Computed values

r2SCAN predicts that BaSr₂CaIr₄ (Pm, No. 6) (superlattice with a 2 + 2 repeat) has a mean distance from Ba to its 13 nearest neighbours of 3.625 Å and a mean distance from Ca to its 13 nearest neighbours of 3.527 Å.

PET-OMAD-S (machine-learned potential) gives Y₂ZnAl (P4/mmm, No. 123) a bulk modulus of 60 GPa.

r²SCAN+SOC predicts that Sr₂LiAgIn₄Sn₂ (Amm2, No. 38) (superlattice with a 1 + 1 repeat) has a formation energy of -0.46 eV per atom.

PET-OMat-S (machine-learned potential) predicts that Ti₂Fe₄AlGa (P4/mmm, No. 123) (superlattice with a 1 + 1 repeat) has a formation energy of -0.34 eV per atom.

HSE06 predicts that HfZrNi₂Au₂Si₄ (P-4m2, No. 115) (superlattice with a 2 + 2 repeat) has a density of states within about 0.4 eV of the Fermi level of 0.266 states/eV per atom.

In the lab, TaAl3 (I4/mmm) shows a formation enthalpy of -95.3 kJ/mol (298 K, Knudsen effusion mass spectrometry). RPA@r²SCAN predicts that D022 TaAl₃ (I4/mmm, No. 139) has a formation energy of -0.35 eV per atom.

LDA gives Ta₄Nb₂Mo₃W₃ (R-3m, No. 166) (superlattice with a 1 + 1 repeat) a density of states within about 0.4 eV of the Fermi level of 0.760 states/eV per atom.

HSE06 gives Hf₂OsIn₃ (P6₃/mmc, No. 194) a theoretical band gap of 0.00 eV.

PET-OMat-S (machine-learned potential) predicts that HfZrNi₂Au₂Al₂ (P-3m1, No. 164) (superlattice with a 2 + 2 repeat) has a volume of 16.6 Å³ per atom.

r2SCAN predicts that CeAuSbBi (Pmm2) has a magnetic moment of 0.20 μB per atom.

r2SCAN gives Fe₄MnCoPt₂ (P-6m2, No. 187) (superlattice with a 1 + 1 repeat) (remark: doubtful) a formation energy of -0.05 eV per atom.

PET-OMat-S (machine-learned potential) gives Ti4GeBCP (P-6m2) (2 + 2 superlattice) a formation energy of -0.81 eV per atom.

WC gives MnCoNi₂ (P4/mmm, No. 123) a magnetic moment of 1.07 μB per atom.

LAK predicts that ordered Sn₀.₅Ge₀.₅O₂ (I-4m2, No. 119) has a volume of 12.2 Å³ per atom.

HSE06 gives Cu₃FeSe₂S₂ (Cmm2, No. 35) (superlattice with a 1 + 1 repeat) a density of states within about 0.4 eV of the Fermi level of 0.334 states/eV per atom, a spin polarisation near the Fermi level of 84.51 % and a largest spin moment on one atom of 3.469 μB.

PET-OMat-S (machine-learned potential) predicts that MnFeCo₆Ga₄ (Cmmm, No. 65) (superlattice with a 1 + 1 repeat) has a formation energy of -0.22 eV per atom.